First-principles data

ωB97M-V//r²SCAN+rVV10 gives the reaction Hf(acac)* + 3 F* → Hf vacancy + HfF3(acac)(g) at a top Hf atom (originally bonded to 5 F and 1 O) on F-covered amorphous HfO2 (6.7 F atoms/nm²) (1.19 nm² cell) (remark: not checked against measurements; a state may be metastable; one patch of a glass that a learned potential made; the surface is metastable, as it has a lower form) a desorption energy (E_des) of the etch product of 4.68 eV. ωB97M-V//r²SCAN+rVV10 predicts that the reaction Al(Me2amd)* + 2 F* → Al vacancy + AlF2(Me2amd)(g) (Me2amd = N,N'-dimethylacetamidinate) at a top Al atom (originally bonded to 2 O and 2 F) on amorphous Al2O3 with 7.2 F per nm² (1.11 nm² cell) (remark: not checked against measurements; one patch of a glass that a learned potential made; the surface is metastable, as it has a lower form) has a desorption energy (E_des) of the etch product of 3.08 eV. r²SCAN+rVV10 predicts that the reaction Ni(CH3)* + Cl* → Ni vacancy + NiCl(CH3)(g) at a top Ni atom (originally bonded to 5 Cl) on NiCl2(10-14) (1.44 nm² cell) (remark: not checked against measurements; another spin state is close in energy) has a desorption energy (E_des) of the etch product of 2.75 eV. ωB97M-V//r²SCAN+rVV10 predicts that the reaction Zr(CH3)* + 3 F* → Zr vacancy + ZrF3(CH3)(g) at a top Zr atom (originally bonded to already come out onto the surface, 6.4 Å from its site, and has 6 F) on fluorinated (-111) surface of monoclinic ZrO2 with 18.0 F atoms per nm² (in a rebuilt form of the surface, 1.33 nm² cell) (remark: not checked against measurements; includes a rearrangement of the surface; the surface has many rebuilt forms, and lower ones may exist; the surface is metastable, as it has a lower form) has a desorption energy (E_des) of the etch product of 2.52 eV. RPBE//r²SCAN+rVV10 predicts that the reaction Ba(acac)2* → Ba vacancy + Ba(acac)2(g) at a top Ba atom (originally bonded to 7 F) on BaF2(111) surface (1.48 nm² cell) (remark: not checked against measurements) has a desorption energy (E_des) of the etch product of 1.93 eV. rev-vdW-DF2//r²SCAN+rVV10 predicts that the reaction Zn(Me2amd)2* + 2 H* (on O) → Zn vacancy holding 2 H + Zn(Me2amd)2(g) (Me2amd = N,N'-dimethylacetamidinate) at a top Zn atom (originally bonded to 3 O) on unmodified (10-10) surface of B4-type (wurtzite) ZnO (1.34 nm² cell) (remark: not checked against measurements; a state may be metastable; crowded by its periodic images) has a desorption energy (E_des) of the etch product of 3.62 eV. rev-vdW-DF2//r²SCAN+rVV10 gives the reaction Ga(TMEDA)* + 3 F* → Ga vacancy + GaF3(TMEDA)(g) (TMEDA = tetramethylethylenediamine) at a top Ga atom (originally bonded to 5 F) on GaF3(01-12) at its fivefold site (2.01 nm² cell) (remark: not checked against measurements) a desorption energy (E_des) of the etch product of 4.47 eV. rev-vdW-DF2//r²SCAN+rVV10 predicts that the reaction HfCl3* + F* → Hf vacancy + HfFCl3(g) at a top Hf atom (originally bonded to 6 F) on amorphous HfOF2 (1.39 nm² cell) (remark: not checked against measurements; one site of one small amorphous model) has a desorption energy (E_des) of the etch product of 2.04 eV. ωB97M-V//r²SCAN+rVV10 predicts that the reaction Zn(C2H5)* + Cl* → Zn vacancy + ZnCl(C2H5)(g) at a top Zn atom (originally bonded to 4 Cl) on δ-ZnCl2 cut to expose its (100) plane (1.82 nm² cell) (remark: not checked against measurements) has a desorption energy (E_des) of the etch product of 1.76 eV. HSE06-D3(BJ)//r²SCAN+rVV10 predicts that the reaction Sc(NH3)2* + 3 F* → Sc vacancy + ScF3(NH3)2(g) at a top Sc atom (originally bonded to 5 F) on ScF3(100) at its fivefold site (1.62 nm² cell) (remark: not checked against measurements; a state may be metastable; the vacancy's form may be peculiar to r2SCAN+rVV10) has a desorption energy (E_des) of the etch product of 5.58 eV. HSE06-D3(BJ)//r²SCAN+rVV10 gives the reaction Al(acac)* + 2 F* → Al vacancy + AlF2(acac)(g) at a top Al atom (originally bonded to 4 F and 2 O) on amorphous AlOF (in a rebuilt form of the surface, 1.39 nm² cell) (remark: not checked against measurements; one site of one small amorphous model) a desorption energy (E_des) of the etch product of 5.18 eV. r²SCAN+rVV10 predicts that the reaction Al(CO)* + 3 F* → Al vacancy + AlF3(CO)(g) at a top Al atom (originally bonded to 5 F) on α-AlF3(01-12) at its fivefold site (1.92 nm² cell) (remark: not checked against measurements) has a desorption energy (E_des) of the etch product of 5.96 eV. ωB97M-V//r²SCAN+rVV10 predicts that the reaction In(HCOO)* + 2 F* → In vacancy + InF2(HCOO)(g) at a top In atom (originally bonded to 6 F) on InF3(01-12) surface (1.17 nm² cell) (remark: not checked against measurements) has a desorption energy (E_des) of the etch product of 4.92 eV. rev-vdW-DF2//r²SCAN+rVV10 predicts that the reaction Cu(NH2)* → Cu vacancy + Cu(NH2)(g) at a top Cu atom (originally bonded to 3 Cl) on CuCl(110) surface (1.60 nm² cell) (remark: not checked against measurements; the whole slab distorted, so it may not be the real surface) has a desorption energy (E_des) of the etch product of 3.19 eV. ωB97M-V//r²SCAN+rVV10 gives the reaction Zr(C2H5)2* + 2 F* → Zr vacancy + ZrF2(C2H5)2(g) at a top Zr atom (originally bonded to already come out onto the surface, 6.4 Å from its site, and has 6 F) on fluorinated (-111) surface of monoclinic ZrO2 with 18.0 F atoms per nm² (in a rebuilt form of the surface, 1.33 nm² cell) (remark: not checked against measurements; the surface has many rebuilt forms, and lower ones may exist; the surface is metastable, as it has a lower form) a desorption energy (E_des) of the etch product of 2.61 eV. rev-vdW-DF2//r²SCAN+rVV10 predicts that the reaction Ga(PEt3)* + 3 F* → Ga vacancy + GaF3(PEt3)(g) at a top Ga atom (originally bonded to 3 F and 2 O) on fluorinated β-phase Ga2O3(010) with 11.6 F per square nanometre (1.37 nm² cell) (remark: not checked against measurements; the surface is metastable, as it has a lower form) has a desorption energy (E_des) of the etch product of 4.57 eV. r²SCAN+rVV10 predicts that the reaction Hf(hfac)4* → Hf vacancy + Hf(hfac)4(g) at a top Hf atom (originally bonded to 6 F) on glassy HfF4 (1.39 nm² cell) (remark: not checked against measurements; a state may be metastable; crowded by its periodic images; one site of one small amorphous model) has a desorption energy (E_des) of the etch product of 2.12 eV. ωB97M-V//r²SCAN+rVV10 gives the reaction LaCl2* + F* → La vacancy + LaFCl2(g) at a top La atom (originally bonded to 9 F) on LaF3(0001) surface (1.33 nm² cell) (remark: not checked against measurements) a desorption energy (E_des) of the etch product of 6.93 eV. HSE06-D3(BJ)//r²SCAN+rVV10 predicts that the reaction Hf(OCH3)2* + 2 F* → Hf vacancy + HfF2(OCH3)2(g) at a top Hf atom (originally bonded to 6 F) on HfF4(100) surface (1.52 nm² cell) (remark: not checked against measurements; a state may be metastable) has a desorption energy (E_des) of the etch product of 3.80 eV. r²SCAN+rVV10 predicts that the reaction Mo(acac)2* → Mo(acac)2(g) at the added Mo atom (originally bonded to 4 Mo) on Mo(110) with an adatom (1.75 nm² cell) (remark: not checked against measurements; a state may be metastable) has a desorption energy (E_des) of the etch product of 7.76 eV. rev-vdW-DF2//r²SCAN+rVV10 gives the reaction IrCl2(CO)2* → IrCl2(CO)2(g) at the added Ir atom (originally bonded to 3 Ir) on Ir(111) with an adatom (1.59 nm² cell) (remark: not checked against measurements; a state may be metastable; a structure isn't fully relaxed) a desorption energy (E_des) of the etch product of 4.03 eV. ωB97M-V//r²SCAN+rVV10 gives the reaction ZrCl3* + F* → Zr vacancy + ZrFCl3(g) at a top Zr atom (originally bonded to 6 F) on β-ZrF4(-111) (1.80 nm² cell) (remark: not checked against measurements; a state may be metastable) a desorption energy (E_des) of the etch product of 2.10 eV. rev-vdW-DF2//r²SCAN+rVV10 predicts that the reaction InBr3* → In vacancy + InBr3(g) at a top In atom (originally bonded to 3 O and 3 F) on fluorinated bixbyite In2O3(111), with 3.4 F per nm² (1.78 nm² cell) (remark: not checked against measurements; a state may be metastable) has a desorption energy (E_des) of the etch product of 4.48 eV. rev-vdW-DF2//r²SCAN+rVV10 predicts that the reaction Cu(CH3CN)2* + 2 Cl* → Cu vacancy + CuCl2(CH3CN)2(g) at a top Cu atom (originally bonded to 4 Cl) on CuCl2(001) surface (1.67 nm² cell) (remark: not checked against measurements; a lower magnetic state may exist; a state may be metastable; its electronic state is in doubt) has a desorption energy (E_des) of the etch product of 2.57 eV. HSE06-D3(BJ)//r²SCAN+rVV10 predicts that the reaction Zn(acac)2* → Zn vacancy + Zn(acac)2(g) at a top Zn atom (originally bonded to 5 F) on ZnF2(110) surface (1.65 nm² cell) (remark: not checked against measurements; a state may be metastable; crowded by its periodic images) has a desorption energy (E_des) of the etch product of 2.35 eV. ωB97M-V//r²SCAN+rVV10 gives the reaction YI* + 2 F* → Y vacancy + YF2I(g) at a top Y atom (originally bonded to 8 F) on YF3(010) surface (1.66 nm² cell) (remark: not checked against measurements) a desorption energy (E_des) of the etch product of 6.55 eV. ωB97M-V//r²SCAN+rVV10 predicts that the reaction Mg(NH3)2* + 2 Cl* → Mg vacancy + MgCl2(NH3)2(g) at a top Mg atom (originally bonded to 5 Cl) on MgCl2(10-14) (1.56 nm² cell) (remark: not checked against measurements; a state may be metastable) has a desorption energy (E_des) of the etch product of 2.89 eV. ωB97M-V//r²SCAN+rVV10 gives the reaction SnH2* + 2 F* → Sn vacancy + SnH2F2(g) at a top Sn atom (originally bonded to 5 O and 1 F) on fluorinated rutile SnO2(110) surface with F coverage of 9.3 nm⁻² (1.29 nm² cell) (remark: not checked against measurements; a state may be metastable; sensitive to the slab's thickness) a desorption energy (E_des) of the etch product of 3.38 eV. r²SCAN+rVV10 predicts that the reaction Co* + 2 Cl* → Co vacancy + CoCl2(g) at a top Co atom (originally bonded to 5 Cl) on CoCl2(10-14) surface (1.49 nm² cell) (remark: not checked against measurements) has a desorption energy (E_des) of the etch product of 2.85 eV. r²SCAN+rVV10 gives the reaction MgBr* + F* → Mg vacancy + MgFBr(g) at a top Mg atom (originally bonded to 5 F) on MgF2(110) surface (1.58 nm² cell) (remark: not checked against measurements; a state may be metastable) a desorption energy (E_des) of the etch product of 4.93 eV.